* amorphous Al₂O₃ on an amorphous InGaZn₄O₇ substrate, O atom (bonded to 1 Al at 1.91 Å, 1 Zn at 2.05 Å and 2 In at 2.17 to 2.28 Å; 2.5 Å from the defect's centre; 0.5 Å into the amorphous InGaZn4O7 from the interface) at interstitial O (charge -2; 0.6 Å into the amorphous Al2O3 from the interface) in a stack: PBEsol ΔSCF on HSE06 geometries (remark: atoms' shifts narrowly missed their lab check; one small model of the interface; includes a wider rearrangement of the stack) O 1s chemical shift relative to the same atom in the absence of the defect -0.50 eV, initial-state part of the defect-induced O 1s BE shift (same atom, with vs. without the defect) -0.39 eV, final-state contribution to the O 1s core-level shift relative to the same atom without the defect -0.11 eV
* baddeleyite (zirconium(IV) oxide), substitutional Sc impurity at the Zr site complexed with a substitutional Al impurity at the Zr site, charge -1, spin 1/2, about C1 symmetry, nucleus: Sc with 7 O at 2.06 to 2.37 Å, part of the defect, 2.37 Å from the atom with the most spin: HSE (remark: transition-metal guests' couplings missed their lab check; this charge is never the stable one) ⁴⁵Sc HFC principal component Aii (smallest by absolute value) -8.73 MHz, intermediate-magnitude principal value of the ⁴⁵Sc hyperfine tensor -9.59 MHz, principal ⁴⁵Sc hyperfine coupling constant (largest in magnitude) -9.77 MHz, core spin-polarisation part of the isotropic HFCC of scandium-45 0.91 MHz
* the reaction TiBr4* → TiBr3* + Br* on Si-terminated C54-TiSi2(111) precovered with 3.7 N(CH3)2 per nm², 1.36 nm² cell: harmonic transition-state theory on r2SCAN+rVV10//rev-vdW-DF2 (remark: the same calculation in rev-vdW-DF2 missed its lab check on clean surfaces' barriers; an adsorbed state may be short-lived; the surface itself rearranges; the layer rearranges into a higher form than its reference, and a lower one may exist; the barrier may be far too high, as the top wasn't joined to the reactant; no saddle, as the path falls straight to the products; may be too fast, as any rise to the separated fragments isn't counted) log10(kf/s⁻¹) at 200 °C -3.0, log10(kf/s⁻¹) at 300 °C -0.4, log10(kf/s⁻¹) at 400 °C 1.4
* Si₃H₈* → SiH₃SiHSiH₃* + H* step on Si-terminated t-MoSi₂(112) at a N(CH₃)₂ precoverage of 4.0 nm⁻², cell cross-section 1.24 nm^2: r2SCAN+rVV10//rev-vdW-DF2 (remark: not checked against measurements) reaction energy at infinite separation of the adsorbed species -0.15 eV
* amorphous HfO₂ with 6.7 OH groups/nm², surface Hf atom (bonded to 7 O, and to Si of the adsorbate; 3.3 Å below the adsorbate-free surface's top heavy atom) beside intact adsorbed SiH2, 0.84 nm⁻² coverage: PBEsol ΔSCF on r2SCAN+rVV10 geometries (remark: its lab check passed, but had no case like this; one small patch, and a learned potential made the glass; at best metastable, as a reacted form is lower; a bond of the surface opens; less sure for a transition metal in a compound) Hf 4f7/2 binding energy shift relative to the substrate peak -0.51 eV
* amorphous phase of In-Ga-Zn-O with 2:3:1 cation stoichiometry, In atom (bonded to 5 O; 3.32 Å from the defect) at interstitial H (charge -1; as H on metal; nearest metals Ga at 1.9 Å, In at 1.9 Å, Ga at 3.0 Å, Ga at 3.2 Å and Ga at 3.3 Å): LAK on r2SCAN geometries (remark: such values missed their lab check, which had only other elements; a learned potential made the glass; usually not the lowest form at this charge) ¹¹⁵In NMR quadrupolar coupling parameter C_Q 305 MHz
* Ga₂O₃ (gallium sesquioxide) (R-3c, rhombohedral), corundum phase, under uniaxial tensile stress in the [10-10] direction: r²SCAN transverse strain along [-12-10] at 1% tensile strain -0.4 %, transverse strain along [-12-10] at 2.5% tensile strain -1.0 %, transverse strain along [-12-10] at 5% tensile strain -2.1 %, transverse strain along [-12-10] at 7.5% tensile strain -3.3 %, transverse strain along [-12-10] at 8.8% tensile strain -3.9 %, transverse strain along [-12-10] at 10% tensile strain -4.6 %
* amorphous In-Zn oxide (In:Zn = 2:1), O atom (bonded to 3 In; 3.63 Å from the defect) at an O vacancy (charge +2; the missing O was bonded to 3 In; nearest metals In at 2.0 Å, In at 2.5 Å, In at 3.4 Å, In at 3.5 Å and In at 3.7 Å): r²SCAN (remark: such values missed their lab check; a learned potential made the glass) nuclear quadrupole coupling constant C_Q of ¹⁷O 4.97 MHz, electric field gradient asymmetry parameter 0.41
* an interstitial O2 molecule in amorphous Ga-Zn oxide (Ga:Zn = 5:1), charge 0, as a triplet O2 molecule, with O bonded to no metal, and O bonded to no metal: r²SCAN (remark: a learned potential made the glass) d(O–O) 1.210 Å, highest local vibrational mode frequency of the defect (harmonic, frozen host) 1539 1/cm, mean Bader atomic charge QB of the specified O atoms -0.07 e
* decomposition of chemisorbed or physisorbed SiHF₃ to surface-bound SiHF₂ and F on Si/Ti-terminated Ti₅Si₃(0001): r2SCAN+rVV10//rev-vdW-DF2 (remark: not checked against measurements; run without spin, with rev-vdW-DF2's change with spin added; the program warned about an electronic state) reaction energy at infinite separation of the adsorbed species -1.11 eV
* Si₃H₈* → SiH₃SiH₂SiH₂* + H* on Si-precovered Co/Si-terminated CoSi(100) (13.7 Si/nm²), cell cross-section 1.17 nm^2: rev-vdW-DF2 (remark: this method missed its lab check on clean surfaces' barriers; it binds differently on the clean surface; the clean surface's value is doubtful) TS energy shift, covered minus clean surface, gas-referenced 3.32 eV
* Ge (germanium), P-vacancy complex, most stable configuration of each charge state: HSE P_min (q = -2, EF at VBM), lowest principal value of the elastic dipole tensor Pij (P > 0 for expansion) -16.6 eV, intermediate principal value of the elastic dipole tensor (positive = expansive) for charge state -2, Fermi level at the VBM -8.0 eV, highest elastic dipole principal value for the defect with charge -2, Fermi level at the top of the valence band (expansion positive) -3.4 eV